Computed values

crystal & space group & system & theory & electron work function [eV] \\
\hline
(105)-oriented Ba₄Bi₃O₁₀ surface & I4/mmm & half a layer of Ba₂O termination above O & DFT (r2SCAN) & 3.12 \\
TmMnGe & P-62m & (10-10) surface, ending in Tm over Ge & DFT (r2SCAN) & 2.89 \\
(101̄4)-oriented LaNi₂Si surface & R3̄m & Ni termination above LaSi & DFT (r2SCAN) & 3.25 \\
(101̄1)-oriented Ba₂CaPt₇B₂ surface & R3̄m & half a layer of Ca termination above Pt & DFT (r2SCAN) & 2.83 \\
(010)-oriented orthorhombic VIr surface & - & 2 V termination above Ir & DFT (r2SCAN) & 4.68 \\
SrCa3Mg8 & R3m & (10-11) surface, ending in Mg over Ca, 3 Mg, Ca, Mg and Ca & DFT (r2SCAN) & 3.32 \\
(100)-oriented A15 Ti₃Pt surface & - & Ti₂Pt termination above Ti & DFT (r2SCAN) & 4.27 \\
Ba2Cu3O4Cl2 & I4/mmm & (103) surface, ending in O2Cl over Ba & DFT (r2SCAN) & 4.16 \\
(001)-oriented Pt₃Ge surface & C2/m & Pt termination above 2 Pt & DFT (r2SCAN) & 5.46 \\
Ag3NSeO3 & R3c & (0001) surface, ending in half a plane of Ag over 3 O & DFT (r2SCAN) & 5.94 \\
(001)-oriented Nb₅MoSn₂ surface & P4̄m2 & half a layer of Mo termination above Nb₂Sn & DFT (r2SCAN) & 4.14 \\
ZnMn2S4 & Fd-3m & (111) surface, ending in Mn over Zn & DFT (r2SCAN) & 3.19 \\
(0001)-oriented TaZn₂ surface & P6₃/mmc & 3 Zn termination above Ta & DFT (r2SCAN) & 4.74 \\
Ni5Pt6 & P1 & (1-12) surface, ending in Ni5Pt6 over Ni5Pt6 & DFT (r2SCAN) & 5.19 \\
(101)-oriented YNb₂Al₄ surface & I4/mmm & 2 Al termination above Nb & DFT (r2SCAN) & 4.50 \\
(100)-oriented Ta₈CN₇ surface & Fm3̄m & Ta₄CN₃ termination above Ta₄N₄ & DFT (r2SCAN) & 3.12 \\
(001)-oriented Sr₂Nb₅O₉ surface & P4/mmm & 2 O termination above Nb & DFT (r2SCAN) & 2.99 \\
(100)-oriented NiV₂S₄ surface & C2/m & S termination above S and V & DFT (r2SCAN) & 6.05 \\
MnFe3 & P63/mmc & (10-11) surface, ending in half a plane of Fe over MnFe & DFT (r2SCAN) & 4.21 \\
(010)-oriented Sc₂FeSi₂ surface & C2/m & Sc₂FeSi₂ termination above Sc₂FeSi₂ & DFT (r2SCAN) & 4.00 \\
(21̄1̄1)-oriented Ti₆O surface & P3̄1m & 3 Ti termination above O & DFT (r2SCAN) & 3.89 \\
(001)-oriented Gd₂Ir₃Al₉ surface & Cmcm & 2 Al termination above Al & DFT (r2SCAN) & 4.56 \\
FeCo2B & Pnma & (110) surface, ending in CoB over FeCo & DFT (r2SCAN) & 4.87 \\
strontium triarsenide (SrAs₃) & C2/m & (111̄) slab, half a layer of As termination above As and As & r²SCAN+rVV10 & 4.41 \\
(100)-oriented MgTaCoIr surface & F4̄3m & MgTa termination above CoIr & DFT (r2SCAN) & 3.95 \\
(010)-oriented ScHf₂NiIr₂Al₃ surface & Amm2 & Al termination above Ir & DFT (r2SCAN) & 4.59 \\
(211)-oriented Zn₄P₆N₁₂Se surface & I4̄3m & half a layer of N termination above N & DFT (r2SCAN) & 6.03 \\
(101̄1)-oriented CoNi₇ surface & P6̄m2 & 2 Ni termination above CoNi & DFT (r2SCAN) & 4.46 \\
(101̄2)-oriented La₂PdAs₂ surface & P6₃/mmc & La termination above half a layer of Pd and As & r²SCAN+rVV10 & 2.48 \\
MgAu5Ga & P4/mmm & (001) surface, ending in half a plane of Ga over 2 Au & DFT (r2SCAN) & 4.83 \\
(100)-oriented LuCr₄Al₈ surface & I4/mmm & LuAl₄ termination above Al & DFT (r2SCAN) & 4.37 \\
(111)-oriented YMgCu₄ surface & F4̄3m & half a layer of Mg termination above Cu & DFT (r2SCAN) & 3.89 \\